Calculated properties

Crystal & Symmetry & Case & Functional & Result \\
\hline
Cu1 Hf6 Zn5(001) & #71 & film thickness 20.7 Å & rev-vdW-DF2 & average DOS within approximately ±0.2 eV of the Fermi level 0.725 states/eV per atom \\
Ca8RhAg2 & C2/m & (110) surface, 10.0 Å film & SOGGA & average DOS within approximately ±0.2 eV of the Fermi level 0.807 states/eV per atom \\
MnAu6Ag2 & C2/m & - & hybrid DFT (HSE06) & average DOS within approximately ±0.2 eV of the Fermi level 0.230 states/eV per atom; spin polarization near EF -0.54 %; max. atomic spin moment ms 4.584 μ_B \\
Nb5 V1 W4(101) & #123 & film thickness 9.4 Å & DFT (r2SCAN) & average DOS within approximately ±0.2 eV of the Fermi level 0.898 states/eV per atom \\
Ag1 Cu1 La2 & #123 & - & mBEEF & average DOS within approximately ±0.2 eV of the Fermi level 0.819 states/eV per atom; Fermi velocity averaged over the Fermi surface 4.625 10⁵ m/s \\
Ag1 Ca1 Cu1 Si2 & - & (100) surface slab, t ≈ 8 Å, outermost Ag atoms replaced with Cd & DFT (PBEsol) & average DOS within approximately ±0.2 eV of the Fermi level 0.350 states/eV per atom \\
Co1 In8(10-10) & #189 & film thickness 20.2 Å & DFT-LDA & average DOS within approximately ±0.2 eV of the Fermi level 0.563 states/eV per atom \\
C3 La2 Mo1 W1(010) & #8 & film thickness 5.1 Å & DFT (r2SCAN) & average DOS within approximately ±0.2 eV of the Fermi level 0.422 states/eV per atom \\
Ca1 Cu1 Ru1 Si2(100) & #119 & film thickness 8.0 Å & DFT-LDA & average DOS within approximately ±0.2 eV of the Fermi level 0.610 states/eV per atom \\
S5 Sc5 Se1(100) & #12 & film thickness 16.4 Å & r2SCAN+SOC & average DOS within approximately ±0.2 eV of the Fermi level 0.362 states/eV per atom \\
Fe2 Si1(10-10) & #189 & film thickness 22.2 Å & DFT (PBEsol) & average DOS within approximately ±0.2 eV of the Fermi level 0.795 states/eV per atom; spin polarization near EF -48.69 %; max. atomic spin moment ms 2.393 μ_B \\
Nb2 Ru1 Ta2 & #139 & - & MVS & average DOS within approximately ±0.2 eV of the Fermi level 0.560 states/eV per atom \\
Al2 C1 Y6 & - & (111) surface slab, approximately 11 Å thick, indexed in the unit cell of the ordered structure & DFT-LDA & average DOS within approximately ±0.2 eV of the Fermi level 0.741 states/eV per atom \\
Al1 Ga2 Ru3(100) & #65 & film thickness 8.4 Å & OFR2 & average DOS within approximately ±0.2 eV of the Fermi level 1.004 states/eV per atom \\
Pd1 Ti1 Zr1(110) & #123 & film thickness 9.0 Å & hybrid DFT (HSE06) & average DOS within approximately ±0.2 eV of the Fermi level 0.705 states/eV per atom \\
Ba1 Rh2 Sb1(11-20) & #166 & film thickness 9.0 Å & DFT (r2SCAN) & average DOS within approximately ±0.2 eV of the Fermi level 0.453 states/eV per atom \\
Ta2WCo9 & - & (0001) film, about 12 Å thick ({111} on the underlying cubic axes), with Ir for the outermost Co & DFT-LDA & average DOS within approximately ±0.2 eV of the Fermi level 0.901 states/eV per atom \\
CaZnPb & P63mc & - & DFT (PBEsol) & average DOS within approximately ±0.2 eV of the Fermi level 0.141 states/eV per atom \\
Al3 Mn1 Si2 Zr3(10-10) & #189 & film thickness 17.0 Å & DFT (PBEsol) & average DOS within approximately ±0.2 eV of the Fermi level 0.525 states/eV per atom \\
ScAu8Ga2 & P-1 & (100) surface, 9.9 Å film & DFT (PBEsol) & average DOS within approximately ±0.2 eV of the Fermi level 0.355 states/eV per atom \\
V2CrCo & P4/mmm & - & DFT (PBEsol) & average DOS within approximately ±0.2 eV of the Fermi level 0.985 states/eV per atom; Fermi velocity averaged over the Fermi surface 2.320 10⁵ m/s; spin polarization near EF 30.32 %; VRH shear modulus G 79.66 GPa; modulus of elasticity (Hill average) 214.6 GPa; C11 383.4 GPa \\
In1 Mg1 Ni1(100) & #62 & film thickness 12.8 Å & HSE12s+SOC & average DOS within approximately ±0.2 eV of the Fermi level 0.469 states/eV per atom \\
Y5AuSe4 & I4/m & (100) surface, 9.0 Å film & hybrid DFT (HSE06) & average DOS within approximately ±0.2 eV of the Fermi level 0.475 states/eV per atom \\
P1 Sc2 Te2 & #166 & nanosheet, N = 3 layers & HSE06+D3(BJ) & average DOS within approximately ±0.2 eV of the Fermi level 0.377 states/eV per atom \\